Simulation summary

r2SCAN, from the Fermi surface predicts that Cr3Si-type Mo3Sn has a ⟨ω_p⟩ of 5.33 eV.
r2SCAN gives La2Ni2Ag (Cmmm) an enthalpy of formation of -0.29 eV per atom.